{"formula": "amorphous SiO2 with 4.1 OH per nm²", "case": "reaction O-SiMe(OMe)2* + H2O → O-SiMe(OH)(OMe)* + MeOH (co-reactant's ligand exchange; following O-H* + SiMe(OMe)3 → O-SiMe(OMe)2* + MeOH; the grafted Si is bonded to one O of the surface), 1.45 nm² cell", "xc": "r²SCAN+rVV10", "remark": "one patch of a glass that a learned potential made", "product-state bond length of the newly formed Si–O bond [Å]": 1.64, "product-state bond length of the newly formed H–O bond [Å]": 0.98}